Calculated properties

Within PBE+D3(BJ), NbW₃S₇Se (space group No. 6) is found to have a heat of formation of -0.97 eV atom⁻¹.